compound, symmetry, system, functional, remark, result
H diffusion into the Rh(111) surface, -, "the most weakly bound atom of an adsorbed layer of 14.2 H atoms/nm² (8 per cell), with the others left on the surface, from its most stable site on the surface to that up to 2.15 Å deep, no tunneling", r²SCAN+rVV10 + harmonic transition-state theory on rescaled rev-vdW-DF2 geometries and vibrations, not checked against measurements; the slab may have a lower magnetic state, log10 k (k in s⁻¹) at 200 °C 3.4; log10 k (k in s⁻¹) at 300 °C 5.1; log10 k (k in s⁻¹) at 400 °C 6.3
gaseous SbF5⁺, -, "doublet, cation of: antimony pentafluoride", ωB97X-D3(BJ), -, vibrational zero-point energy 0.271 eV; ω_min (harmonic) 44 1/cm; maximum harmonic vibrational wavenumber 790 1/cm
amorphous In-Ga-Zn-O (In:Ga:Zn = 2:1:1), -, "O atom (bonded to 3 In and 1 Zn; 3.72 Å from the defect) at interstitial H (charge +1; as a hydroxyl; nearest metals Zn at 2.6 Å, In at 2.6 Å, In at 2.6 Å, Zn at 3.0 Å and Ga at 3.0 Å)", HSE06 on r²SCAN geometries, such values missed their lab check; a learned potential made the glass, C_Q(¹⁷O) 1.76 MHz
C at the (11-22)[1-100] symmetric tilt grain boundary in hcp Ru, -, one solute atom per 0.95 nm², r2SCAN meta-GGA, only its sign was checked against measurements; the host has moments that may be an artifact, "solute-induced change in the work of separation per solute atom in the Rice-Wang model, lowest-energy site on either fracture surface (negative = embrittling) -0.90 eV; W_sep(segregated) − W_sep(clean), solute at the lowest-energy site on either fracture surface -0.15 J/m²"
gas-phase dissociative ionization e⁻ + GeMeF2 → GeF2⁺ + CH3 + 2 e⁻, -, -, PBE0-D3(BJ)//ωB97X-D3(BJ), not checked against measurements, thermochemical onset at 0 K 12.50 eV
amorphous In-Zn oxide (In:Zn = 1:3), -, "O atom (bonded to 4 Zn at 1.94 to 2.32 Å), defect-free, quenched sample 4", r2SCAN meta-GGA, such values missed their lab check; a learned potential made the glass, C_Q(¹⁷O) -2.14 MHz; ηQ 0.50
CO2* → CO* + O* on Al/Ni-terminated NiAl(110), -, -, RPBE//rev-vdW-DF2, -, ETS relative to the gas-phase reactant 0.78 eV
Σ7 (111) twist grain boundary in rock-salt TiN, -, -, LAK + Landauer transport, the same calculation in r2SCAN missed its lab check on pure metals' clean boundaries, area-specific resistance 0.937 fΩ m²; mean electron reflectivity 55.3 %; Landauer G/A 0.5908 ×10¹⁵ S/m²
single W atom on free-standing graphene with a double vacancy in its 555-777 reconstruction, -, -, RPBE on r²SCAN+rVV10 geometries, the same calculation in r2SCAN+rVV10 missed its lab check, "binding energy at the global-minimum site with respect to the free atom, positive if bound 2.12 eV; transition-state energy for penetration relative to the free atom 0.55 eV; energy of the most strongly bound site measured from the adatom state on the pristine sheet -2.07 eV; transition-state energy for passing through the sheet, relative to an adatom on the pristine sheet 0.60 eV"
NH2 adsorbed on Mo(110) with a precoverage of 1.7 (CH3)3CN nm⁻², -, A = 1.75 nm², rev-vdW-DF2, this method missed its lab check on clean surfaces; the clean surface's cell may differ in width, change in adsorption energy relative to the clean surface (positive = weaker binding) -0.01 eV
monoclinic HfO2, P21/c, "Ti on Hf's site next to interstitial F, in its lowest form at each charge", HSE06 hybrid DFT, the pair may not be bound; the supercell may bias an open shell's anisotropy; not checked against measurements, "lowest principal value of the defect elastic dipole, q = -3, Fermi energy at the valence-band maximum (expansion positive) 2.9 eV; elastic dipole tensor, middle principal component, q = -3, EF at VBM, positive if the defect expands the lattice 5.5 eV; largest elastic dipole eigenvalue at charge -3, Fermi energy at the valence-band maximum (positive if the lattice expands) 14.4 eV"
[As(C4H4O6)(OH)] species in an aqueous medium, -, "trigonal pyramidal, singlet, ligand bound by 1 alcohol O and 1 carboxyl O, protonated at alcohol O and carboxyl O; ligand, in any protonation state: L-tartrate", B3LYP-D4/C-PCM with no outer waters, -, d(O–H) of the most positively charged hydrogen 0.977 Å; zero point energy EZP 281.6 kJ mol⁻¹; coordination number of arsenic 3
a 6-layer stack of H-MoTe2 in AbA BcB CaC AbA BcB CaC stacking, -, "sites lettered from the bottom, anions in capitals", DFT-LDA, not checked against measurements, lattice constant a (taken from the isolated layer and kept fixed) 3.465 Å; change in electrostatic potential from the bottom vacuum to the top vacuum -346.4 mV; perpendicular 2D polarization P⊥ (positive from bottom to top) -3.067 pC/m
gaseous EtCp, -, name: ethylcyclopentadienyl radical, ωB97X-D3(BJ), -, Hirshfeld ρs(CH2 group) 0.07; spin population from Hirshfeld analysis on the carbon atom carrying no hydrogen 0.36; min. Hirshfeld spin on one CH group -0.04; maximum Hirshfeld spin population on a single CH group 0.37
CH3CHCH2(ads) on Mo3Si(110) with Si termination, -, -, detailed balance with unit sticking on optB88-vdW//rev-vdW-DF2, the same calculation in rev-vdW-DF2 missed its lab check on binding energies, log10 of the desorption rate constant in s⁻¹ at 200 °C 10.4; log10 of the desorption rate constant in s⁻¹ at 300 °C 11.6; log10 of the desorption rate constant in s⁻¹ at 400 °C 12.4
a-Ta2O5, -, "reaction Ta-O + H2O → Ta-OH + H-O of one molecule with one Ta-O bond, one bond chosen as representative, 1.81 Å long, coordination 5 O at the attacked Ta and 2 Ta at the leaving O, angle at that O 141°", rev-vdW-DF2 on r²SCAN+rVV10 geometries, the same calculation in r2SCAN+rVV10 missed its lab check on reaction energies; a learned potential made the glass; the search is unsure in glasses with a metal; the attacked bond doesn't fully break, "energy of reaction from the separated gas molecule and glass, negative when energetically favored 0.14 eV"
gas-phase reaction [Ag(OMe)]2 → 2 Ag(OMe), -, -, PBE0-D3(BJ), not checked against measurements, ΔH_diss(298 K) 162.9 kJ mol⁻¹; entropy change of the reaction at 298 K and 1 bar 164 J/(mol K)
interstitial O in amorphous Ga-Zn oxide (Ga:Zn = 5:1), -, "at a site where it rests at charge 0 as a peroxide ion, with O bonded to Ga at 1.87 Å, and O bonded to Ga at 1.87 Å, Ga at 2.11 Å, Fermi level at the conduction band minimum, against ½O2", HSE06 hybrid DFT, "a learned potential made the glass; not checked against measurements, and a related check on crystals missed; one site in one model; includes a lasting rearrangement of the glass", "E_form, charge state -2 -2.43 eV"
reaction CF3CO(g) → CF3C(g) + O(g), -, parent molecule: trifluoroacetyl radical, B2GP-PLYP-D3(BJ)//ωB97X-D3(BJ), not checked against measurements, bond dissociation energy D_0 8.04 eV
an isolated pair of neutral He and O atoms, -, "lowest electronic state found, relative to the separate atoms", scalar-relativistic MP2, not checked against measurements, potential energy of interaction with the atoms 2 Å apart 0.137 eV; potential energy of interaction with the atoms 2.2 Å apart 0.053 eV; potential energy of interaction with the atoms 2.4 Å apart 0.019 eV
clean amorphous InGaZnO4 surface, -, "surface O atom (bonded to H, Ga and In; level with the adsorbate-free surface's top heavy atom) beside reacted HCOOH (split into CHO2 (on In and Zn) and H (on O)), at a coverage of 0.86/nm²", r²SCAN on r²SCAN+rVV10 geometries, "one small patch, and a learned potential made the glass; other products may be lower", "ground-state QTAIM charge of O -1.24 e; net Bader charge of the core-ionized oxygen atom, core-hole charge included -0.84 e"
clean p(2×2)-reconstructed Si(100) surface with asymmetric (buckled) dimers after uptake of 1.7 F atoms/nm², -, cell area 1.18 nm², r²SCAN+rVV10, this method missed its lab check on level shifts, ΔE_vac vs. the unmodified surface (referenced to the potential deep in the slab) 0.30 eV
pristine (101) facet of anatase TiO2, -, "surface Ti atom (bonded to 5 O, and to O of the adsorbate; 0.7 Å below the adsorbate-free surface's top heavy atom) beside intact adsorbed MeOH, at a coverage of 0.86/nm²", HSE06 ΔSCF on r²SCAN+rVV10 geometries, less sure for a transition metal in a compound, Ti 2p3/2 binding energy shift relative to the substrate peak 0.02 eV
amorphous In-Ga-Zn-O (In:Ga:Zn = 1:1:4), -, "O atom (neighbours Ga at 1.84 Å (which has 4 O), Zn at 1.93 Å (4 O), In at 2.14 Å (5 O); H at 2.13 Å; 2.13 Å from the defect) at an O vacancy holding two H (charge +1; as two H on metals; the missing O was bonded to 2 In and 2 Zn; nearest metals Zn at 2.0 Å, In at 2.0 Å, Zn at 2.2 Å, In at 2.9 Å and Ga at 3.0 Å)", r2SCAN meta-GGA, a learned potential made the glass; the structure isn't a minimum in HSE06; this form is never the stable one in HSE06, Ns↑ − Ns↓ in the atom's PAW sphere 0.005 electrons; p-orbital spin population in the atom's PAW sphere 0.108 electrons
one Y atom on a free-standing 1H-MoSe2 sheet with an isolated Mo vacancy, -, at the lowest-energy site, r²SCAN+rVV10, the spin state depends on the k-mesh, atomic moment of yttrium by Hirshfeld analysis 0.20 μ_B; M_tot 3 μ_B
bare W(110), -, "reaction HfCl4 → HfCl3* + Cl* at a full inhibitor layer of 1,2-ethanedithiol (bound by ethanedithiol → C2H4* + 2 S* + H2; 2.0 per nm²), less one molecule per cell,, 1.48 nm² cell, gas at 10 Pa", transition-state theory on optB88-vdW//r²SCAN+rVV10, "not checked against measurements; from a constrained structure, not a true saddle; the inhibitors move aside, over an unknown barrier; the product can fall back, so it assumes a further step that takes 1 s; with estimated vibrations", "log10(net TOF / s⁻¹) at 150 °C, without competing reactions -2.6; log10(net TOF / s⁻¹) at 250 °C, without competing reactions -2.0; log10(net TOF / s⁻¹) at 350 °C, without competing reactions -1.7"
RuAl, Pm-3m, "interstitial F, under 1 bar each of HF and H2, if no compound forms", RPBE on rescaled r²SCAN geometries, not checked against measurements, log10 of the equilibrium concentration of dissolved F in atoms per host atom at 100 °C -57.9; log10 of the equilibrium concentration of dissolved F in atoms per host atom at 400 °C -33.8; log10 of the equilibrium concentration of dissolved F in atoms per host atom at 800 °C -22.5
reaction Mo((CH3)3CN)2(N(CH3)2)2(g) + 2 SiH3CH3(g) → MoSi2(s) + 2 CH3C(CH2)CH3(g) + 2 CH3NCH2(g) + 2 HCN(g) + 7 H2(g), -, -, ωB97M(2) with measured sublimation enthalpies and rev-vdW-DF2's formation energy of the solid, the same calculation in ωB97M-V missed its lab check, enthalpy of reaction at 298 K 4.82 eV
a-Al2O3 (7.2 OH/nm²), -, "2,2,6,6-tetramethyl-3,5-heptanedione (enol) adsorbed, supercell area of 2.22 nm²", r²SCAN+rVV10, one patch of a glass that a learned potential made; the slab has a lower form, "adsorption-induced dipole moment per cell, positive if its positive end points away from the surface 0.74 e Å; zero-point energy (ZPE) contribution to the adsorption energy 0.06 eV; harmonic adsorption entropy at 250 °C and 1 bar -207 J/(mol K)"
β-Ga2O3, C2/m, "Fe(Ga)–H(i) center, charge +1, spin 5/2, on the Ga site with 6 O at a mean 2.00 Å, about Cs symmetry, nucleus: Ga with 6 O at 1.93 to 2.08 Å, 3.06 Å from the atom with the most spin, mean of 2 alike", DD-PBE0 on HSE06 geometries, the isotropic part lacks core polarization, A_iso(⁶⁹Ga) 3.77 MHz; axial hyperfine coupling constant b of ⁶⁹Ga (with A∥ = a + 2b) 0.74 MHz
single Ca atom on free-standing graphene with an N-doped divacancy (4 rim C atoms replaced by N), -, at the saddle point for penetration through the sheet, r²SCAN+rVV10, -, vertical distance from the sheet midplane 0.00 Å; q_Bader(Ca) 1.55 e; atomic moment of calcium by Hirshfeld analysis 0.00 μ_B; M_tot 0 μ_B; nearest-neighbor Ca–N distance 2.14 Å; nearest-neighbor Ca–C distance 2.68 Å
an isolated pair of neutral He and Ne atoms, -, "lowest electronic state found, head-on collision, by centre-of-mass energy", scalar-relativistic r²SCAN, this method missed its lab check on noble gases' repulsion below 80 eV, apsis of the collision at 1 eV 1.550 Å; apsis of the collision at 3 eV 1.296 Å; apsis of the collision at 10 eV 1.008 Å; apsis of the collision at 30 eV 0.715 Å; apsis of the collision at 100 eV 0.4145 Å; apsis of the collision at 300 eV 0.2607 Å